Simulation summary

According to r2SCAN+rVV10 on rev-vdW-DF2 geometries, an ordered monolayer of the carboxylic acid C5H10O2 (R-COOH → RCOO* + ½ H2, R = butyl) on clean Ni(111) (areal density 3.85 nm⁻², 1-molecule supercell) (remark: not checked against measurements; uncertain by about 0.2 μB) has a change in the ferromagnetic slab's spin moment on coating of 0.2 μB per molecule.

According to rev-vdW-DF2, an ordered monolayer of the carboxylic acid C7HF5O2 (R-COOH → RCOO* + ½ H2, R = pentafluorophenyl) on clean Co(0001) (areal density 3.17 nm⁻², 2-molecule supercell) (remark: not checked against measurements; uncertain by about 0.2 μB) has a change in the ferromagnetic slab's spin moment on coating of -0.1 μB per molecule.